{"formula": "aluminum nitride (AlN)", "sg": "P6_3mc", "case": "ordered alloy with C on 1 of 8 N sites, wurtzite structure, neutral Al8N7C supercell, space group Cm, uniaxial tension along [0001], all other stress components relaxed", "xc": "r2SCAN", "remark": "the structure may change to another form before the highest stress; the cell distorts with no load, and only one orientation of that was followed", "total magnetization per 16-atom cell under 18.4% tensile strain [μB]": 1}